Computed values

crystal; system; functional; remark; energy change on splitting the molecule into two hydroxyl groups [eV]
a-InGaZnO4 containing one excess H2O as molecular water or two hydroxyls; at a site beside a void where it rests at charge 0 as two hydroxyls, with O bonded to Ga at 1.83 Å, Zn at 1.92 Å, and O bonded to Ga at 1.91 Å, In at 2.11 Å; HISS; "a learned potential made the glass; not checked against measurements, and a related check on crystals missed; one site in one model; includes a lasting rearrangement of the glass"; -0.83